Computed values

1. Pb3S2Te (Immm): PBEsol volume 28 Å³/atom
2. Ru5InAl4 (P4/mmm): MACE-MPA-0 (machine-learned potential) lowest optical phonon at the zone centre (negative if imaginary) 68.97 cm⁻¹
3. Mn2CoPt (P4/mmm): PBEsol net magnetic moment 2.2 μB/atom
4. tetragonal perovskite strontium hafnate, under uniaxial strain of +0.75% in the [110] direction: SCAN+rVV10 volume 13 Å³/atom